At the RPBE//rev-vdW-DF2 level, the reaction Ni(tmeda)Cl2* → Ni(tmeda)Cl* + Cl* on Ni/Si-terminated NiSi(111) precovered with 3.9 I per nm² (1.54 nm² cell, tmeda: tetramethylethylenediamine) (remark: any barrier to entering the layer is left out; may be bound too weakly, as this method favours another spin) shows a TS energy vs. gas-phase reactant of 0.71 eV.